1. MgLa3N in Pmmm, No. 47, -2% isotropic strain within the (010) plane: hybrid DFT (HSE06) density of states within about 0.2 eV of the Fermi energy 0.831 states/eV per atom, E(ε) − E(0) 5.121 meV/atom, ⟨σ_∥⟩ (tension positive) -1.407 GPa
2. BaSrZr2O6 in P4/mmm: DFT-PBEsol mass density 5.814 g/cm^3, mean nearest-neighbor separation 2.250 angstrom
3. Cu3TeS3F in R3m: DFT-PBEsol lowest ω_opt(Γ) (< 0 if imaginary) 42.94 cm-1
4. 15R-ZnS in R3m, +3% biaxial strain in the (0001) plane: TPSS directional harmonic mean hole mass ⟨1/m_h*⟩⁻¹ 0.414 m₀ [observed: unstrained ZnS (phase not stated): hole mass 0.58 m_e]
5. WMo2Ni in R-3m: hybrid DFT (HSE06) (remark: doubtful: it includes the strain energy of another functional's geometry) formation enthalpy 0.48 eV atom⁻¹
6. TiCrSb in Pnma, No. 62: DFT (LDA) density of states within about 0.4 eV of the Fermi energy 1.001 states/eV per atom, largest atomic spin magnetic moment 1.314 Bohr magnetons
7. θ-Al2O3, shear strain of +2.25% between the [100] and [010] directions: DFT (r2SCAN) (remark: doubtful: the differences between the cells may be largely numerical noise or rounding) effective mass of electrons 0.39 m₀
8. WO3 in P-42_1m, No. 113, ε_[001] = -1.6%, uniaxial: M06-SX computed band gap 3.21 eV [observed: unstrained WO3 (P21/c): band gap 2.8 eV (approximate)]
9. MgHg2Zn2Se5 in I-4m2: DFT (r2SCAN) directional harmonic mean hole mass ⟨1/m_h*⟩⁻¹ 0.215 m₀
10. K2VCl3F in Immm, spins alternating (110) planes: HSE12s largest atomic spin magnetic moment 2.698 Bohr magnetons
11. CaYCu2Sn2 in P-3m1, No. 164: DFT-PBEsol elastic stiffness c33 67.96 GPa, elastic stiffness c44 35.56 GPa, Poisson's ratio (Voigt–Reuss–Hill average) 0.235, aggregate compressional wave velocity V_P 4.249 km s⁻¹, transverse sound velocity v_t of the polycrystalline aggregate 2.500 km s⁻¹, Debye temperature from elastic wave velocities 296.0 K
12. W2GaC in R3m, No. 160: DFT (LDA) volume 12.7 Å^3/atom